ZrPtPdIn (space group F-43m)
functional: rMS-RPBEl
density of electronic states g(E) within roughly 0.2 eV on either side of the Fermi level: 0.597 states/eV per atom
⟨v$_F$⟩: 4.733 10⁵ m/s